DFT results

## CuBr, sheet
PBEsol results
ionization potential: 5.21 eV

## GaIn₃SSe₃, two-dimensional structure, -0.75% biaxial strain in its plane
r²SCAN results
remark: doubtful
ionization potential: 6.33 eV

## MgHgCl4, sheet
PBE+D3 results
ionization potential: 7.72 eV

## In6TeS2Se3, sheet
LDA results
ionization potential: 6.03 eV

## HfPtSe4, sheet
PBE results
ionization potential: 5.52 eV

## AsScSe₂Te, two-dimensional structure
HSE06+D3(BJ) results
remark: doubtful
ionization potential: 4.66 eV

## ZrTiSnSe6, sheet, +2.4% biaxial strain in its plane
LAK results
ionization potential: 6.27 eV

## GeS₄Sc₂, two-dimensional structure
r²SCAN results
remark: doubtful
ionization potential: 6.47 eV